formula; space group; system; functional; remark; formation energy E_f [eV]
ordered Ba0.5Sr0.5GaAl; P4mm, #99; V_Ga× (site 1 of 2), 24-atom host supercell, chemical potentials taken from the elemental phases; DFT (PBEsol); -; 2.00
InHf4Te8; R-3m, #166; V_In×, 52-atom host supercell, chemical potentials taken from the elemental phases; PET-OMAD-S (machine-learned potential); -; -0.07
Sn2Pb3MgSe6; P3m1, #156; Mg_Sn× (site 1 of 2), 36-atom host supercell, chemical potentials taken from the elemental phases; r2SCAN meta-GGA; -; -1.86
IrPdGe2; Pmn21; neutral B interstitial, 32-atom cell, from the pure elements; HSE06 hybrid DFT; doubtful: it includes the strain energy of another functional's geometry; 2.03